Calculated properties

Calculations on Nb0.73Bi0.27Ox glass with r²SCAN+rVV10 (remark: a learned potential made the glass) yield a harmonic specific heat at 100 K of 0.174 J g⁻¹ K⁻¹, a harmonic specific heat at 150 K of 0.251 J g⁻¹ K⁻¹, a harmonic specific heat at 200 K of 0.309 J g⁻¹ K⁻¹, a harmonic specific heat at 250 K of 0.352 J g⁻¹ K⁻¹, a harmonic specific heat at 300 K of 0.384 J g⁻¹ K⁻¹ and a harmonic specific heat at 400 K of 0.425 J g⁻¹ K⁻¹.
With r²SCAN+rVV10, we obtain for aluminum magnesium boron oxynitride glass (Al0.68Mg0.23B0.09O1.206N0.119) (remark: a learned potential made the glass; this method failed its lab check; its conductivities tend to be low) an Allen-Feldman thermal conductivity at 600 K of 1.67 W/mK.